We ran r2SCAN on LaAg4In2 (I4/mmm, no. 139) and found that its unscreened plasma energy of free electrons is 4.41 eV, its least unscreened plasma energy over polarisations is 4.21 eV, its lowest plasmon is 9.92 eV, its plasmonic quality −ε1/ε2 at 633 nm is 0.23, its sunlight absorbed by an opaque piece is 37 % and its daylight through a 10 nm film is 21 %. We ran r2SCAN on Sc4GeC2S (P-6m2, no. 187) and found that its unscreened plasma energy of free electrons is 3.47 eV, its least unscreened plasma energy over polarisations is 0.09 eV, its lowest plasmon is 0.93 eV, its interband onset is 1.00 eV, its width of clear window above plasmon is 0.08 eV and its sunlight absorbed by an opaque piece is 55 %. When YSc2S4 (Cmcm, no. 63) is calculated with r2SCAN, the unscreened plasma energy of free electrons is 2.30 eV, the least unscreened plasma energy over polarisations is 1.48 eV, the lowest plasmon is 1.41 eV, the width of clear window above plasmon is 0.00 eV, the sunlight absorbed by an opaque piece is 73 % and the daylight through a 10 nm film is 87 %. When TaWMo2 (P4/mmm, no. 123) is calculated with r2SCAN, the unscreened plasma energy of free electrons is 7.41 eV, the lowest plasmon is 11.98 eV, the plasmonic quality −ε1/ε2 at 633 nm is 0.13, the sunlight absorbed by an opaque piece is 36 %, the daylight through a 10 nm film is 21 % and the width of hyperbolic range is 0.00 eV. When LaPd2Ag (R-3m, no. 166) is calculated with r2SCAN, the unscreened plasma energy of free electrons is 4.84 eV, the least unscreened plasma energy over polarisations is 3.44 eV, the lowest plasmon is 8.67 eV, the sunlight absorbed by an opaque piece is 45 %, the daylight through a 10 nm film is 35 % and the width of hyperbolic range is 0.00 eV. We ran r2SCAN on T-50 boron and found that its unscreened plasma energy of free electrons is 2.98 eV, its least unscreened plasma energy over polarisations is 2.39 eV, its sunlight absorbed by an opaque piece is 53 %, its daylight through a 10 nm film is 71 %, its width of hyperbolic range is 0.00 eV and its mean interband ε2 from 800 to 2500 nm is 21. When RhAl4Ge (I41/amd) is calculated with r2SCAN, the unscreened plasma energy of free electrons is 4.99 eV, the least unscreened plasma energy over polarisations is 4.91 eV, the lowest plasmon is 16.59 eV, the sunlight absorbed by an opaque piece is 46 %, the daylight through a 10 nm film is 21 % and the width of hyperbolic range is 0.00 eV. When Ti4ZnGeC2 (P-6m2) is calculated with r2SCAN, the unscreened plasma energy of free electrons is 3.50 eV, the least unscreened plasma energy over polarisations is 1.59 eV, the lowest plasmon is 17.02 eV, the plasmonic quality −ε1/ε2 at 633 nm is 0.12, the sunlight absorbed by an opaque piece is 45 % and the daylight through a 10 nm film is 30 %. When Mo4N3 (Imm2, no. 44) is calculated with r2SCAN, the unscreened plasma energy of free electrons is 4.24 eV, the least unscreened plasma energy over polarisations is 3.10 eV, the lowest plasmon is 13.41 eV, the sunlight absorbed by an opaque piece is 41 %, the daylight through a 10 nm film is 18 % and the width of hyperbolic range is 0.00 eV. We ran r2SCAN on BaAuAl2Ge (I4mm, no. 107) and found that its unscreened plasma energy of free electrons is 3.85 eV, its least unscreened plasma energy over polarisations is 1.96 eV, its lowest plasmon is 12.54 eV, its sunlight absorbed by an opaque piece is 45 %, its daylight through a 10 nm film is 19 % and its width of hyperbolic range is 0.00 eV. When PtBi3 (P21/m, no. 11) is calculated with r2SCAN+rVV10, the unscreened plasma energy of free electrons is 5.10 eV, the least unscreened plasma energy over polarisations is 3.46 eV, the lowest plasmon is 14.84 eV, the plasmonic quality −ε1/ε2 at 633 nm is 0.40, the sunlight absorbed by an opaque piece is 34 % and the daylight through a 10 nm film is 20 %. When Y3Pt2Sn3 (P-62m, no. 189) is calculated with r2SCAN, the unscreened plasma energy of free electrons is 4.57 eV, the least unscreened plasma energy over polarisations is 3.58 eV, the lowest plasmon is 14.54 eV, the plasmonic quality −ε1/ε2 at 633 nm is 0.10, the sunlight absorbed by an opaque piece is 38 % and the daylight through a 10 nm film is 27 %. We ran r2SCAN on La2YRu (Pnma, no. 62) and found that its unscreened plasma energy of free electrons is 1.91 eV, its least unscreened plasma energy over polarisations is 1.75 eV, its lowest plasmon is 11.20 eV, its plasmonic quality −ε1/ε2 at 633 nm is 0.05, its sunlight absorbed by an opaque piece is 38 % and its daylight through a 10 nm film is 20 %. When Sc4Rh5Cu (P4/mmm, no. 123) is calculated with r2SCAN, the unscreened plasma energy of free electrons is 4.39 eV, the least unscreened plasma energy over polarisations is 4.14 eV, the lowest plasmon is 10.70 eV, the plasmonic quality −ε1/ε2 at 633 nm is 0.30, the sunlight absorbed by an opaque piece is 41 % and the daylight through a 10 nm film is 37 %. We ran r2SCAN on SrNiPdBi2 (P21/m) and found that its unscreened plasma energy of free electrons is 3.81 eV, its least unscreened plasma energy over polarisations is 2.69 eV, its lowest plasmon is 13.15 eV, its plasmonic quality −ε1/ε2 at 633 nm is 0.57, its sunlight absorbed by an opaque piece is 41 % and its daylight through a 10 nm film is 52 %. When Sc2AuZn (Pmmn, no. 59) is calculated with r2SCAN, the unscreened plasma energy of free electrons is 3.52 eV, the least unscreened plasma energy over polarisations is 1.85 eV, the lowest plasmon is 12.70 eV, the sunlight absorbed by an opaque piece is 47 %, the daylight through a 10 nm film is 36 % and the width of hyperbolic range is 0.10 eV. When ScZr4N4 (I4/m, no. 87) is calculated with r2SCAN, the unscreened plasma energy of free electrons is 4.15 eV, the least unscreened plasma energy over polarisations is 3.74 eV, the lowest plasmon is 14.97 eV, the plasmonic quality −ε1/ε2 at 633 nm is 0.49, the sunlight absorbed by an opaque piece is 37 % and the daylight through a 10 nm film is 28 %. When Mn2Ni3As (R-3m, no. 166) is calculated with r2SCAN, the unscreened plasma energy of free electrons is 4.41 eV, the least unscreened plasma energy over polarisations is 3.35 eV, the lowest plasmon is 18.83 eV, the plasmonic quality −ε1/ε2 at 633 nm is 0.26, the sunlight absorbed by an opaque piece is 41 % and the daylight through a 10 nm film is 27 %. When Ba2RuIrGa6 (Fm-3m, no. 225) is calculated with r2SCAN, the unscreened plasma energy of free electrons is 2.38 eV, the lowest plasmon is 12.68 eV, the sunlight absorbed by an opaque piece is 56 %, the daylight through a 10 nm film is 27 % and the mean interband ε2 from 800 to 2500 nm is 14. We ran r2SCAN on Ni8Sn2Ge (Immm, no. 71) and found that its unscreened plasma energy of free electrons is 4.27 eV, its least unscreened plasma energy over polarisations is 3.57 eV, its lowest plasmon is 14.86 eV, its plasmonic quality −ε1/ε2 at 633 nm is 0.46, its sunlight absorbed by an opaque piece is 39 % and its daylight through a 10 nm film is 34 %. When Zr2MnSi2 (P4/mbm) is calculated with r2SCAN, the unscreened plasma energy of free electrons is 2.79 eV, the least unscreened plasma energy over polarisations is 2.40 eV, the lowest plasmon is 17.90 eV, the sunlight absorbed by an opaque piece is 48 %, the daylight through a 10 nm film is 27 % and the width of hyperbolic range is 0.00 eV. We ran r2SCAN on Ag4Si (P-421c, no. 114) and found that its unscreened plasma energy of free electrons is 1.62 eV, its plasmonic quality −ε1/ε2 at 633 nm is 0.01, its sunlight absorbed by an opaque piece is 41 %, its daylight through a 10 nm film is 13 %, its width of hyperbolic range is 0.00 eV and its mean interband ε2 from 800 to 2500 nm is 24. We ran r2SCAN on ZrTiNi4 (F-43m, no. 216) and found that its unscreened plasma energy of free electrons is 3.06 eV, its lowest plasmon is 10.12 eV, its plasmonic quality −ε1/ε2 at 633 nm is 0.51, its sunlight absorbed by an opaque piece is 34 %, its daylight through a 10 nm film is 21 % and its mean interband ε2 from 800 to 2500 nm is 61. We ran r2SCAN on La4Zn3Sn (R-3m, no. 166) and found that its unscreened plasma energy of free electrons is 2.95 eV, its least unscreened plasma energy over polarisations is 2.52 eV, its lowest plasmon is 11.86 eV, its plasmonic quality −ε1/ε2 at 633 nm is 0.14, its sunlight absorbed by an opaque piece is 41 % and its daylight through a 10 nm film is 23 %. We ran r2SCAN+rVV10 on CsIr2Sb2 (I4/mmm, no. 139) and found that its unscreened plasma energy of free electrons is 3.12 eV, its least unscreened plasma energy over polarisations is 1.76 eV, its lowest plasmon is 0.83 eV, its width of clear window above plasmon is 0.00 eV, its sunlight absorbed by an opaque piece is 61 % and its daylight through a 10 nm film is 30 %. When Sc2IrAgC (P4/mmm, no. 123) is calculated with r2SCAN, the unscreened plasma energy of free electrons is 3.38 eV, the least unscreened plasma energy over polarisations is 3.29 eV, the lowest plasmon is 13.50 eV, the sunlight absorbed by an opaque piece is 49 %, the daylight through a 10 nm film is 31 % and the width of hyperbolic range is 0.00 eV. We ran r2SCAN on La3Ag4Zn2 (C2/m) and found that its unscreened plasma energy of free electrons is 3.89 eV, its least unscreened plasma energy over polarisations is 3.19 eV, its lowest plasmon is 10.97 eV, its plasmonic quality −ε1/ε2 at 633 nm is 1.2, its sunlight absorbed by an opaque piece is 31 % and its daylight through a 10 nm film is 41 %. When Nb2Zn3Ga3 (Pmmm, no. 47) is calculated with r2SCAN, the unscreened plasma energy of free electrons is 5.14 eV, the least unscreened plasma energy over polarisations is 5.04 eV, the lowest plasmon is 15.88 eV, the sunlight absorbed by an opaque piece is 49 %, the daylight through a 10 nm film is 27 % and the width of hyperbolic range is 0.00 eV. We ran r2SCAN on TiTaFeRu (F-43m, no. 216) and found that its unscreened plasma energy of free electrons is 3.94 eV, its lowest plasmon is 10.23 eV, its sunlight absorbed by an opaque piece is 42 %, its daylight through a 10 nm film is 13 % and its mean interband ε2 from 800 to 2500 nm is 40. We ran r2SCAN on Ba4InNb3O12 (Im-3m, no. 229) and found that its unscreened plasma energy of free electrons is 1.68 eV, its lowest plasmon is 0.60 eV, its width of clear window above plasmon is 0.14 eV, its sunlight absorbed by an opaque piece is 82 %, its daylight through a 10 nm film is 96 % and its mean interband ε2 from 800 to 2500 nm is 4.2. When YVFe4 (F-43m, no. 216) is calculated with r2SCAN, the unscreened plasma energy of free electrons is 3.51 eV, the lowest plasmon is 8.88 eV, the plasmonic quality −ε1/ε2 at 633 nm is 0.30, the sunlight absorbed by an opaque piece is 38 %, the daylight through a 10 nm film is 21 % and the mean interband ε2 from 800 to 2500 nm is 41. When PtAsO4 (I41md) is calculated with r2SCAN, the unscreened plasma energy of free electrons is 2.95 eV, the least unscreened plasma energy over polarisations is 1.09 eV, the sunlight absorbed by an opaque piece is 61 %, the daylight through a 10 nm film is 56 %, the width of hyperbolic range is 0.03 eV and the mean interband ε2 from 800 to 2500 nm is 13.